First-principles data

The reaction 1/2 Cl2(g) → Cl(surface) on initially bare Al(111), after adsorbing 3.6 Cl per nm² (0.83 nm² cell) was studied in r2SCAN+rVV10 (remark: this method missed its lab check; a rebuilt layer, which a real surface needn't reach), where its average ΔE of reaction over the coverage range from zero to the present coverage equals -2.19 eV and its average reaction energy from 1.2 per nm² to this coverage equals -2.18 eV.
Within r2SCAN+rVV10, the reaction 1/2 F2(g) → F(surface) on F-adsorbed Mo(100) (θ = 15.2 F/nm², initially adsorbate-free surface) (in-plane supercell area: 0.79 nm2) (remark: this method missed its lab check; r2SCAN+rVV10's magnetism here may be an artefact) is found to have an average ΔE of reaction over the coverage range from zero to the present coverage of -4.24 eV and an average reaction energy from 10.1 per nm² to this coverage of -3.63 eV.